DFT results

| Formula | System | Method | Remark | Result |
|---|---|---|---|---|
| amorphous SiO2 with 4.1 OH/nm² | reaction [C6H5O]* + HfCl4 → Cl* + [C6H5O]HfCl3 at a full inhibitor layer of phenol (bound by phenol + OH* → C6H5O* + H2O; 4.1 per nm²), less one molecule per cell,, supercell area of 1.45 nm² | r²SCAN+rVV10 | an unconfirmed saddle; one patch of a glass that a learned potential made; the slab has a lower form | atoms-in-molecules (AIM) charge of the reacting Si atom at the transition state 3.26 e; atoms-in-molecules (AIM) charge of the reacting O atom at the transition state -1.29 e; atoms-in-molecules (AIM) charge of the reacting Hf atom at the transition state 2.45 e; atoms-in-molecules (AIM) charge of the reacting Cl atom at the transition state -0.73 e |
| clean (0001) surface of ruthenium | reaction TiBr4 → TiBr3* + Br* at a full inhibitor layer of aniline (bound by aniline → C6H6N* + ½ H2; 1.9 per nm²), supercell area of 1.57 nm² | rev-vdW-DF2//r²SCAN+rVV10 | not checked against measurements; from a constrained structure, not a true saddle | saddle-point energy relative to the isolated reactants -3.38 eV; TS energy on the inhibited surface relative to that on the uninhibited surface, each at its best site 0.35 eV |
| amorphous HfO2 with 6.7 OH/nm² | tetrakis(dimethylamido)hafnium adsorbed on a full inhibitor layer of dichlorodimethylsilane (bound by SiMe2Cl2 + H* → SiC2H6Cl* + HCl; 3.3 per nm²), less one molecule per cell,, supercell area of 1.19 nm² | transition-state theory on r²SCAN+rVV10 | not checked against measurements; one patch of a glass that a learned potential made; with estimated vibrations | Arrhenius desorption activation energy of the intact molecule at 250 °C 0.64 eV; log₁₀ of the Arrhenius prefactor for desorption of the intact molecule, in s⁻¹, at 250 °C 19.1; log10 of the first-order rate constant for molecular desorption in s⁻¹ at 150 °C 11.4; log10 of the first-order rate constant for molecular desorption in s⁻¹ at 250 °C 12.9 |
| pristine TiN(100) | reaction Mo(CO)6 → Mo(CO)5* + CO* at a full inhibitor layer of butanal (bound by butanal → C4H7O* + ½ H2; 5.6 per nm²), less one molecule per cell,, cell footprint 1.78 nm², gas pressure set to 10 Pa | transition-state theory on rev-vdW-DF2//r²SCAN+rVV10 | not checked against measurements; other bonds change too; the inhibitors move aside, over an unknown barrier; the product can fall back, so it assumes a further step that takes 1 s; with estimated vibrations | log10 of the net rate per site in s⁻¹ at 150 °C, for this reaction in the absence of competing ones -25.5; log10 of the net rate per site in s⁻¹ at 250 °C, for this reaction in the absence of competing ones -23.7; log10 of the net rate per site in s⁻¹ at 350 °C, for this reaction in the absence of competing ones -22.4 |
| wurtzite-type CoO(0001) surface with a bridging OH coverage of 5.7 nm⁻² (model of the native oxide of Co) | bis(ethylbenzene)molybdenum adsorbed, supercell area of 1.40 nm² | transition-state theory on r²SCAN+rVV10 | not checked against measurements | Arrhenius desorption activation energy of the intact molecule at 250 °C 1.01 eV; log₁₀ of the Arrhenius prefactor for desorption of the intact molecule, in s⁻¹, at 250 °C 18.3; log10 of the first-order rate constant for molecular desorption in s⁻¹ at 150 °C 6.3; log10 of the first-order rate constant for molecular desorption in s⁻¹ at 250 °C 8.6; log10 of the first-order rate constant for molecular desorption in s⁻¹ at 350 °C 10.1; log10 of the first-order rate constant for molecular desorption in s⁻¹ at 450 °C 11.2 |
| clean (111) surface of iridium | MoF6 adsorbed, supercell area of 1.02 nm² | optB88-vdW//r²SCAN+rVV10 | not checked against measurements; the adsorbed molecule has a nearly broken bond | energy of molecular adsorption, with negative values meaning bound -0.45 eV |
| clean (111) surface of copper | reaction Hf(NMe2)4 → Hf(NMe2)3* + NMe2* (Hf(NMe2)4 = tetrakis(dimethylamido)hafnium) at a full inhibitor layer of butanoic acid (bound by nPrCOOH → C4H7O2* + ½ H2; 6.1 per nm²), less one molecule per cell,, supercell area of 1.48 nm² | rev-vdW-DF2//r²SCAN+rVV10 | not checked against measurements; a higher saddle may lie on the way; a surface atom is drawn up, over an unknown barrier; an unconfirmed saddle; the inhibitors move aside, over an unknown barrier | saddle-point energy relative to the isolated reactants 2.52 eV; E_a from the adsorbed state 3.04 eV |
| amorphous MoO3 with 4.1 OH per nm² (a model of molybdenum's native oxide) | reaction O-H* + MoO2Cl2 → O-MoO2Cl* + HCl at a full inhibitor layer of ethanol (bound by EtOH + OH* → C2H5O* + H2O; 3.4 per nm²), 1.46 nm² cell, gas at 10 Pa | transition-state theory on optB88-vdW//r²SCAN+rVV10 | not checked against measurements; from a constrained structure, not a true saddle; one patch of a glass that a learned potential made; with estimated vibrations | log10 of the rate constant from the adsorbed state in s⁻¹ at 400 °C 6.6 |
| bare C54-TiSi2(001) | reaction C2H5O* + H2 → EtOH + H* at a full inhibitor layer of ethanol (bound by EtOH → C2H5O* + H*; 5.1 per nm²), 1.57 nm² cell | optB88-vdW//r²SCAN+rVV10 | r2SCAN+rVV10 missed its lab check on layers' densities and losses; the reference surface relaxed to a lower form; the slab has a lower form; the surface rearranged as it relaxed | E_a from the adsorbed state 0.94 eV; saddle-point energy relative to the isolated reactants 0.87 eV |
| bare TaN(100), cubic phase, distorted | MoO2Br2 adsorbed, supercell area of 1.54 nm² | r²SCAN+rVV10 | the ideal slab's distortion is peculiar to this cell | closest approach of the molecule's O to any surface Ta atom 1.90 Å; closest approach of the molecule's Mo to any surface N atom 2.14 Å; closest approach of the molecule's Br to any surface Ta atom 2.66 Å; largest relative Mo–O bond length change (elongation) in the adsorbed molecule 16 %; net Bader charge of the adsorbed molecule -1.88 e |
| amorphous TiO2 with 4.1 OH/nm² | reaction O-H* + Ru(EtCp)(NC4H4) → O-Ru(EtCp)* + pyrrole (Ru(EtCp)(NC4H4) = (ethylcyclopentadienyl)(pyrrolyl)ruthenium), cell footprint 1.46 nm², gas pressure set to 10 Pa | transition-state theory on r²SCAN+rVV10 | not checked against measurements; one patch of a glass that a learned potential made | base-10 logarithm of the Arrhenius A factor for release of the gaseous product from the surface, in s⁻¹, at 250 °C 17.7; common logarithm of k_des in s⁻¹ for the volatile product at 250 °C 8.8 |
| clean (110) surface of molybdenum | full inhibitor layer of 1-hexene (bound by BuCHCH2 → BuCHCH2*), lateral cell area 1.54 nm², 3.3 molecules per square nanometre | r²SCAN+rVV10 | another form of the layer is likelier | widest opening diameter with the most weakly bound molecule removed 3.6 Å; van der Waals footprint of the molecules as a fraction of the surface area 0.94; largest pinhole diameter 1.2 Å; average adsorbate height above the surface (to the top atom of each molecule) 6.2 Å |